Within optB88-vdW//r²SCAN+rVV10, bis(cyclopentadienyl)dihydridomolybdenum adsorbed on amorphous SiO2 with 4.1 OH per 100 Å² of surface (lateral cell area: 1.45 nm²) (remark: not checked against measurements; one patch of a glass that a learned potential made; the slab has a lower form) is found to have a molecular adsorption energy (negative if bound) of -1.42 eV.

CH3C(O)CHCHCHC* + O* → CH2C(O)CHCHCHC* + OH* on Rh(211) was studied in optB88-vdW//rev-vdW-DF2 (remark: the same calculation in rev-vdW-DF2 missed its lab check; the barrier may be too low, as DFT didn't follow the whole path), where its transition-state energy relative to the separately adsorbed reactants equals 1.34 eV.

A Ga atom (bonded to 5 O; 3.91 Å from the defect) at interstitial H (charge +1; as a hydroxyl; nearest metals Ga at 2.3 Å, Ga at 2.4 Å, Ga at 2.5 Å, In at 3.1 Å and In at 3.2 Å) in amorphous In-Ga oxide (In:Ga = 1:5) was studied in DFT (r2SCAN) (remark: not checked against measurements; a learned potential made the glass; without the cell's charged background, about 0.2 eV higher per unit of positive charge; with the core hole its sign may differ), where its initial-state Ga 1s core-level binding energy shift relative to the Ga average in the defect-free film equals 0.05 eV and its initial-state contribution to the Ga 1s binding energy shift, referenced to the same atom with no defect present equals 0.09 eV.

Within DFT (r2SCAN), W(i) in B-Ta2O5 is found to have a Q_Bader(W), q = +6 of 3.15 e, a Q_Bader(W), q = +5 of 2.83 e, a Q_Bader(W), q = +2 of 2.02 e, a Q_Bader(W), q = +1 of 1.75 e and a Q_Bader(W), q = 0 of 1.53 e.

The etch step *RuO + *O → RuO2(g) (the Ru is an adatom, and takes O from the terrace) on Ru(0001) whose terrace holds 8.9 O atoms per nm² (lateral cell area of 1.01 nm²) was studied in r²SCAN+rVV10 (remark: not checked against measurements; a structure isn't fully relaxed; its electronic state is in doubt; the open-shell product is less sure), where its energy of reaction with the products at infinite separation equals 3.98 eV, its desorption energy of the gaseous reaction product equals 4.27 eV and its negative of the adsorption energy of the gaseous product in its most stable adsorbed form found equals 4.50 eV.

Within DFT (r2SCAN), the Ru-O pair (Ru on Al's site and interstitial O) in Al in Fm-3m (supercell of 108 sites, pair distance 4.35 Å, 1 shared host neighbour, O with 4 neighbouring Al) is found to have a shortest O-Al interatomic distance of 1.86 Å.

the reaction AlH2(N(CH3)3)* → AlH2* + N(CH3)3* on Al-terminated RuAl(100) was studied in harmonic transition-state theory on rev-vdW-DF2 (remark: this method missed its lab check on barriers; the barrier may be too low, as DFT didn't follow the whole path), where its lg(k_fwd/s⁻¹) at 200 °C equals 5.9, its lg(k_fwd/s⁻¹) at 300 °C equals 7.2, its lg(k_fwd/s⁻¹) at 400 °C equals 8.1 and its log10 of the reverse rate constant in s⁻¹ at 300 °C, per site at unit coverages equals 5.1.

Within PBEsol (partly with r²SCAN force constants) + T-matrix and Boltzmann transport, a vacancy on O's site in ZnInGaO4 in R3m (1×10^20 uncharged defects per cm³ at O positions with 1 Ga and 3 In in the first shell, ordered lattice, mean over all directions) (remark: the same calculation in r2SCAN missed its lab check; the real, disordered material conducts heat much less well; probably a little high, from the phonon mesh; a lower structure may have been missed; this charge state may not be the stable one) is found to have a phonon thermal conductivity degradation (T = 300 K) of 31 % and a thermal resistivity increment ΔW (300 K) of 19 m K/kW.

Within hybrid DFT (HSE06), a N(O)-C(O) pair in alpha-Al2O3 (charge +1, spin 1, about C1 symmetry, nucleus: C with 1 N at 1.37 Å and 3 Al at 2.02 to 2.14 Å, part of the defect and with the most spin) (remark: the ground state is unsure) is found to have a carbon-13 contact hyperfine coupling of 26.3 MHz, a dipolar ¹³C hyperfine coupling constant T (A∥ = a_iso + 2T) of -27.5 MHz, a site spin magnetisation (Voronoi-cell integration) of 1.035 electrons, a net s-electron spin within the atom's projector augmented-wave sphere of 0.027 electrons and a N_p↑ − N_p↓ in the atom's PAW sphere of 0.563 electrons.

gaseous Te(NMe2)⁺ (singlet, cation of: (dimethylamido)tellurium) was studied in ωB97X-D3(BJ), where its charge on the Te atom from Hirshfeld population analysis (HPA) equals 0.61 e and its q_Hirshfeld(NMe2) equals 0.39 e.

the gas-phase dissociative electron attachment e⁻ + RuCpEt(CO) → RuCp(CO)⁻ + C2H5 was studied in PBE0-D3(BJ)//ωB97X-D3(BJ) (remark: not checked against measurements), where its thermochemical threshold at 0 K equals 1.71 eV.

Within DFT (PBEsol), polar orthorhombic ZrO2 (space group 29) with cation-site Nd at 6.25% and compensating O vacancies on 1.56% of the O sublattice (unstressed, one Zr30Nd2O63 special quasi-random structure, single-domain, long axis labelled 1, positive 3 along the polarization relative to the fluorite parent phase) (remark: not checked against measurements) is found to have a stiffness tensor element c11 of 338 GPa, a stiffness tensor element c22 of 351 GPa, a stiffness tensor element c33 of 345 GPa, a stiffness tensor element c23 of 120 GPa, a stiffness tensor element c13 of 109 GPa and a stiffness tensor element c12 of 137 GPa.

C(O) in monoclinic Ga2O3 (0 charge state, 3-fold coordinated O site, Cs symmetry) was studied in HSE06 at r²SCAN's lattice, where its d(C–O) at the defect equals 1.577 Å.

An In atom (bonded to 6 O; 2.77 Å from the defect) at interstitial H (charge -1; as a hydroxyl; nearest metals Ga at 2.5 Å, Zn at 2.7 Å, In at 2.8 Å, Ga at 3.4 Å and Zn at 3.6 Å) in amorphous oxide with a metal composition of In:Ga:Zn = 1:1:4 was studied in HSE06 on r²SCAN geometries (remark: such values missed their lab check, which had only other elements; a learned potential made the glass; metals trap two of the electrons, and in HSE06 such forms are almost never as stable as charge +1; includes a lasting rearrangement of the glass), where its nuclear quadrupole interaction constant C_Q(¹¹⁵In) equals -221 MHz.

the Si-N hydrolysis step in acidic wet etching of SiCN (modeled by the Si(NH2)3-NHSi(CH3)3 cluster) with aqueous H3O⁺ (3 additional explicit H₂O, etchant at 1 mol L⁻¹, associative reaction path) was studied in ωB97M-V/SMD//B3LYP-D4 (remark: this method missed its lab check), where its reactant complex (RC) electronic energy relative to infinitely separated reactants equals -97.1 kJ mol⁻¹, its electronic energy of the first transition state (Si-O bond formation) relative to the separated reactants equals -92.0 kJ mol⁻¹, its ΔE_elec of the first intermediate (adduct) vs. separated reactants equals -100.6 kJ mol⁻¹, its ΔE(TS2, H transfer) relative to separated reactants equals -78.0 kJ mol⁻¹, its electronic energy change on forming the second intermediate (an adduct) from the isolated reactants equals -80.4 kJ mol⁻¹ and its ΔE_elec of the third TS (2 H transfers) relative to the isolated reactants equals -70.1 kJ mol⁻¹.

Within DFT (PBEsol), Ni(Al) in Al3Nb in I4/mmm (Al 4d site, D0_22 structure) (remark: not checked against measurements) is found to have a formation energy above that of the most favorable Ni site, at the Al-rich extreme where the formation energy of a native defect falls to zero of 1.72 eV, a formation energy above that of the most favorable Ni site, at the Nb-rich extreme where the formation energy of a native defect falls to zero of 0.00 eV and a formation energy relative to the most stable Ni site, at the midpoint of the chemical potential range of 0.00 eV.

loss of one Cl atom from adsorbed Ta(CH3)2Cl2 to the surface, forming Ta(CH3)2Cl* and Cl*, on Si-terminated TaSi2(10-12) was studied in optB88-vdW//rev-vdW-DF2 (remark: this method puts whole depositions too far uphill; the surface itself rearranges), where its ΔE_rxn (species adsorbed separately) equals -0.61 eV.

Within DFT (r2SCAN), a regular Si-Si bond with added Cl near the interface of SiO2 on Si(001) (model 2) (1.9 Å into the Si from interface 1) (remark: one site in one model; a lower state of another sort isn't counted; not checked against measurements) is found to have a binding energy of Cl relative to a free Cl atom (positive if bound), charge state 0 before and after binding of 1.46 eV.

EtCOOH adsorbed on bare monoclinic WO3(001) (non-dissociative adsorption, θ = 0.92 nm⁻²) was studied in HSE06-D3//r²SCAN+rVV10, where its adsorption energy E_ads (negative = exothermic) equals -1.30 eV.

the surface reaction Al(CH3)3I_ads → Al(CH3)3_ads + I_ads on single-crystal Mo(111) was studied in optB88-vdW//rev-vdW-DF2 (remark: the same calculation in rev-vdW-DF2 missed its lab check), where its forward activation barrier from the adsorbed reactant equals 0.20 eV.

an added lanthanum atom in amorphous SiO2 with OH/Si = 1/6 (charge state q = +3, lowest-energy site per supercell, averaged over supercells) was studied in DFT (r2SCAN) (remark: this method missed its lab check; the glass is a bond-switching model), where its nearest-neighbor distance of La equals 2.44 Å.

Within harmonic transition-state theory on RPBE//rev-vdW-DF2, the dissociation of adsorbed CH2NH2 to adsorbed CH2 and NH2 on N-terminated ε-TaN(10-11) is found to have a lg(k_fwd/s⁻¹) at 200 °C of 4.3, a lg(k_fwd/s⁻¹) at 300 °C of 5.9, a lg(k_fwd/s⁻¹) at 400 °C of 7.1 and a log10 of the reverse rate constant in s⁻¹ at 300 °C, per site at unit coverages of -6.9.

Within rev-vdW-DF2 with spin-orbit coupling, the ML WSe2/ML Ga2Se3 vdW heterostructure (Ga2Se3 in the polar α-In2Se3 phase) (2×2 on √3×√3 R30°, polar layer lattice-matched by strain and polarized away from WSe2, contact on its octahedral side) (remark: not checked against measurements; rough, as the gap is nearly or fully closed) is found to have a valence-band offset ΔE_v (WSe2 minus polar layer) of 0.946 eV, a WSe2 VBM vs. vacuum below the polar layer of -4.146 eV, a conduction band edge difference (WSe2 minus polar layer) of 1.236 eV and a lowest conduction-band energy of WSe2 referred to the vacuum on the polar-layer side of the heterostructure of -2.826 eV.

The reaction [C5H4N]* + HfCp2Me2 → Me* + [C5H4N]Hf(C5H5)2Me* (HfCp2Me2 = bis(cyclopentadienyl)dimethylhafnium) at a full inhibitor layer of pyridine (bound by pyridine → C5H4N* + ½ H2; 4.7 per nm²) on bare W(110) (1.48 nm² cell, gas at 10 Pa) was studied in transition-state theory on optB88-vdW//r²SCAN+rVV10 (remark: not checked against measurements; a higher saddle may lie on the way; from a constrained structure, not a true saddle; with estimated vibrations), where its E_a(from adsorbed state, 250 °C) in the Arrhenius rate law equals 2.63 eV, its log k (base 10, k in s⁻¹) for the surface reaction from the adsorbed state at 250 °C equals -15.3, its log10 k_r (reverse reaction, k_r in s⁻¹) at 250 °C equals 9.1 and its log10 of the site-normalized forward reaction rate in s⁻¹ at 250 °C, treating the reaction as irreversible equals -22.2.

C(i) in beta-Si3N4 in P63/m (charge +3, spin 1/2, about Cs symmetry, nucleus: N with 3 Si at 1.72 to 1.75 Å, 2.61 Å from the atom with the most spin) was studied in r²SCAN on HSE06 geometries, where its ¹⁴N NQCC equals -2.14 MHz and its site spin magnetisation (Voronoi-cell integration) equals 0.021 electrons.

a (10-12)-oriented NbSi2 surface in P6422 (outer planes as cut: NbSi/Si/Si/Si at depths of 0.0/0.4/0.8/0.9 Å) was studied in rev-vdW-DF2 (remark: not checked against measurements; the surface reconstructs far from this termination), where its vacuum work function equals 4.2 eV. As measured, NbSi2 (P6222) has a work function of 4.2 eV.

ScPtP in Pnma (r2SCAN structure, axes b < a < c) was studied in r²SCAN + SOC + Boltzmann transport with a constant mean free path (remark: not checked against measurements; its Fermi surface is small, so slight doping could change this greatly), where its three-axis average of the transverse orbital MR at a field-mean free path product of 100 T nm equals 5.4 %, its three-axis average of the transverse orbital MR at a field-mean free path product of 1000 T nm equals 220 %, its longitudinal orbital magnetoresistance Δρ/ρ at Bℓ = 100 T nm, averaged over three axes equals 1.1 % and its longitudinal orbital magnetoresistance Δρ/ρ at Bℓ = 1000 T nm, averaged over three axes equals 20 %.

the gas-phase dissociative electron attachment e⁻ + Ni(EtCp)(OH) → Ni(EtCp) + OH⁻ was studied in ωB97M-V//ωB97X-D3(BJ) (remark: not checked against measurements), where its thermochemical threshold at 0 K equals 2.33 eV.

Within HSE06+rVV10 on r²SCAN+rVV10 geometries, one Cu atom on free-standing monolayer h-BN with a six-atom hole (one ring) (remark: the same calculation in r2SCAN+rVV10 missed its lab check) is found to have a binding strength at the deepest site, measured from the isolated atom (positive if bound) of 3.72 eV and a relative energy of the deepest site (zero: adatom on pristine sheet) of -3.46 eV.

Within r²SCAN+rVV10, HCl/IrO2(110), clean surface (non-dissociative adsorption, θ = 0.83 nm⁻²) (remark: the search probably missed a loosely bound state; distant slab atoms move, so it may depend on the cell's size; the thin slab distorts; at best metastable, as a reacted form is lower in r2SCAN+rVV10; a bond of the surface opens) is found to have a minimum H-bond length, adsorbate Cl-H···O (H···acceptor distance) of 1.59 Å and a largest change in d(Cl–H) from the free to the adsorbed molecule of 0.062 Å.

Within DFT (r2SCAN), a free-standing 0.99 nm thick (110) film of CuAl2 in I4/mcm (9 atomic planes, both surfaces truncated at the Al plane 1.35 Å above the next Al plane, ordered array of 4.9 N adatoms per nm² on the upper surface, current in the [001] direction at 300 K) (remark: not checked against measurements) is found to have a conductance per unit width in the ballistic limit (Fermi energy shifted by -0.2 eV) of 5.83 G₀/nm, a conductance per unit width in the ballistic limit (Fermi energy shifted by -0.1 eV) of 6.66 G₀/nm, a conductance per unit width in the ballistic limit (Fermi energy shifted by +0.1 eV) of 6.94 G₀/nm and a conductance per unit width in the ballistic limit (Fermi energy shifted by +0.2 eV) of 7.32 G₀/nm.

Within DFT (PBEsol), TiO2 in the rutile structure with Zr occupying 1 of the Ti sites in 8 formula units ((001)-oriented film under 0% epitaxial strain, C2/m symmetry, axes of the ideal rutile cell, a ≤ b) (remark: not checked against measurements) is found to have a cell parameter a of 4.634 Å, a unit cell parameter b of 4.634 Å, a lattice constant c of 2.981 Å, a cell volume divided by the number of formula units of 32.01 Å3 and a maximum angular distortion of the unit cell from 90° of 0.8 degrees.